| formula | symmetry | case | functional | result |
|---|---|---|---|---|
| Na₂Ca₂Ta₃O₁₀ | I4/mmm | - | r²SCAN | formation energy -2.97 eV/atom |
| Zr₂IrAl₃ | R3̄m | (213̄1) surface | r²SCAN | surface energy 2.07 J/m2 |